Calculations on sodium bismuth sulfide (NaBiS₂) (P4/mmm) with PBEsol+D3 (remark: doubtful: it includes the strain energy of another functional's geometry) yield a total energy with respect to the I41/amd-ordered phase of 73.63 meV atom⁻¹.
Calculations on calcium tungsten molybdenum oxide (Ca₂WMoO₈) (C2) (under biaxial strain of +1% in the (010) plane) with GLLB-SC yield a direction-averaged hole mass mh (harmonic mean) of 4.340 m_0.
With PET-MAD-S 1.6 (machine-learned potential), we obtain for a 2D form of platinum palladium sulfide (PtPdS₄) (strained +1.5% along both in-plane axes) an E_strained − E_unstrained of 4.155 meV atom⁻¹ and a mean in-plane stress (σxx + σyy)/2 (negative in compression) of 1.199 N/m.
With PBE, we obtain for KAgBrI (R3m) (at 1.5 GPa) an average volume per atom of 31.5 Å^3/atom.
With PBE, we obtain for ruthenium cobalt nickel silicide (Ru₂CoNiSi₈) (P4mm) (at 12 GPa) a lattice parameter along the a axis of 3.694 Å, a cell parameter along the c axis of 11.62 Å, a density ρ of 5.704 g/cc, an avg. NN distance rNN of 2.321 Å, a minimum first-shell coordination distance d_min of Si of 2.255 Å and a maximum first-shell bond length around silicon of 2.715 Å.
With PBEsol, we obtain for InGaAl2SbAs3 (Pm) a calculated band gap Eg of 0.00 eV.
With SevenNet-0 (machine-learned potential), we obtain for Cr2Tl (I4/mmm) (+1% uniaxial strain along [001]) an average volume per atom of 16.3 Å^3/atom.
Calculations on IrPtAgAl intermetallic (P4mm) with PBE (remark: doubtful) yield a cell parameter along the c axis of 7.529 Å.
With PBE0@PBE, we obtain for yttrium niobium oxide (YNbO₄) (Pnna) (fixed BiNbO₄ cell) a calculated band gap Eg of 5.97 eV. When unstrained YNbO4 (C2/c) is measured, the optical gap is 4.4 eV (luminescence excitation spectrum).
Calculations on TiGaSb (Fdd2) (+1.5% shear strain between [001] and [010]) with PBEsol yield a near-Fermi-level density of states (DOS, window half-width ≈ 0.2 eV) of 0.388 states/eV per atom, an E_strained − E_unstrained of 0.650 meV atom⁻¹ and a shearing stress of 0.768 GPa.
With PBE, we obtain for niobium tantalum oxide (NbTa₂O₆) (P-3m1) (under biaxial strain of +2.4% in the (0001) plane) an out-of-plane strain normal to (0001) of -3.133 %.
Calculations on ZrMoN2 (P-3m1) with PET-OMat-S (machine-learned potential) yield a bulk modulus of 259 GPa.